Calculated properties

Task: estimate the r2SCAN+rVV10 result for a Pd substitutional on Ga (Pd_Ga) in zinc-blende GaSb (space group F-43m, no. 216).
Answer: nearest-neighbor Pd-Sb distance (charge state 0) 2.56 Å, Pd off-site displacement, q = 0 0.07 Å, nearest-neighbor Pd-Sb distance (charge state -2) 2.54 Å and Pd off-site displacement, q = -2 0.01 Å